With CCSD(T)//ωB97X-D3(BJ), we obtain for the gas-phase ion-pair formation e⁻ + InCl2(OMe) → InCl(OMe)⁺ + Cl⁻ + e⁻ (remark: not checked against measurements) a thermodynamic threshold (T = 0 K) of 7.97 eV.
Calculations on interstitial hydrogen in amorphous gallium zinc oxide (Ga:Zn = 1:2) (156-atom model no. 2) with HSE06 + transition-state theory with r²SCAN prefactors (remark: a learned potential made the glass; the activation energy is too high, to judge by measurements) yield an Arrhenius activation energy of the defect diffusivity (q = +1, 100–400 °C) of 1.47 eV and a log10 of the diffusion pre-exponential factor D0 in cm²/s, charge state +1, 100 to 400 °C of -2.2.